DFT results

Compound  Space group  Case  Functional  Remark  Defect formation energy [eV]
D019 Ni3Zr  -  neutral nickel-site vacancy (V(Ni)), Ni-rich case, periodic cell with 24 atoms  DFT-r2SCAN  -  1.62
trigonal Mo4S3Se4Te  P3m1, #156  neutral sulfur-site vacancy (V(S)) (site 1 of 3), 48-atom host supercell, chemical potentials taken from the elemental phases  MACE-MPA-0+D3(BJ) (machine-learned potential)  -  3.35
K2TaNbO6  Fm-3m  neutral Ta vacancy, 40-atom cell, from the pure elements  DFT-PBE  doubtful: it includes the strain energy of another functional's geometry  17.24
orthorhombic strontium bromide  Pnma, #62  neutral bromine-on-strontium antisite defect (Br(Sr)), Br-rich case, periodic cell with 24 atoms  MACE-MPA-0+D3(BJ) (machine-learned potential)  -  -0.74
monoclinic Hg2Cd2Se3Te  Pm, #6  neutral tellurium-site vacancy (V(Te)), 32-atom host supercell, chemical potentials taken from the elemental phases  MACE-MPA-0+D3(BJ) (machine-learned potential)  -  1.21
monoclinic Al3InN3P  Cm, #8  neutral nitrogen-site vacancy (V(N)) (site 2 of 3), 24-atom host supercell, chemical potentials taken from the elemental phases  PET-MAD-S 1.6 (machine-learned potential)  -  3.04
W2B  I4/mcm  neutral N interstitial, under -2% of biaxial strain in the (001) plane, 24-atom cell, B-rich  DFT-PBEsol  doubtful: it includes the strain energy of another functional's geometry  1.98
rhombohedral GaInP2  R-3m, #166  neutral indium-site vacancy (V(In)), 28-atom host supercell, chemical potentials taken from the elemental phases  MACE-MPA-0 (machine-learned potential)  -  1.56
hexagonal GaIn3N4  P63mc, #186  neutral indium-on-gallium antisite defect (In(Ga)), 32-atom host supercell, chemical potentials taken from the elemental phases  DFT (LDA)  -  1.31
ScGa2Al3N6  Cm  neutral N vacancy (site 2 of 6), 36-atom cell, from the pure elements  RPBE  doubtful: it includes the strain energy of another functional's geometry  4.20
rock-salt SnSe  Fm-3m  neutral H interstitial, 32-atom cell, Se-rich  DFT-PBEsol  doubtful  1.12
trigonal W3NbS7Se  P3m1, #156  neutral sulfur-on-tungsten antisite defect (S(W)) (site 3 of 3), 36-atom host supercell, chemical potentials taken from the elemental phases  PET-OMAD-S (machine-learned potential)  doubtful: it includes the strain energy of another functional's geometry  5.11